First-principles data

With r2SCAN+rVV10, we obtain for Rb3KTh2Se6 in C2/m a formation energy per atom of -1.80 eV atom⁻¹.
Calculations on SrNiP in P63/mmc with r2SCAN meta-GGA yield a mean Bader charge on strontium atoms of 1.38 e, a mean Bader charge on nickel atoms of -0.25 e and a mean Bader charge on phosphorus atoms of -1.13 e.